Computed values

compound, space group, system, functional, remark, result
ScMnF5, "C2/c, monoclinic", "neutral copper interstitial, supercell of 28 atoms", optPBE-vdW, -, total magnetic moment per cell 19 Bohr magnetons; largest atomic spin magnetic moment 4.578 Bohr magnetons
Mg2CdHgTe4, "P3m1, trigonal", -, HISS, -, computed band gap 1.6 eV
Zr4C2SbS(11-20) surface, "P-6m2, hexagonal", 6.8 Å slab, r2SCAN+SOC, doubtful: it includes the strain energy of another functional's geometry, surface energy 2.0 J/m^2
Pb2SeTe, I41/amd, "neutral Pb vacancy, 32-atom cell, from the pure elements", r²SCAN, doubtful, defect formation energy 2.2 eV
Ca3Pd2Sn3(010) surface, "C2/m, monoclinic", 6.9 Å slab, HSE06, -, electronic density of states near the Fermi level (within about 0.2 eV) 0.432 states/eV per atom
LaPtGa2(001) surface, "Cmcm, orthorhombic", 8.6 Å slab, HSE06, -, work function φ 3.8 eV
Ir4AgRh2, Amm2, -, PET-OMat-S (machine-learned potential), -, V/N 15 Å^3/atom
Ag4In2SbAsSe8, "Cm, monoclinic", -, r²SCAN, -, formation energy per atom -0.3 eV atom⁻¹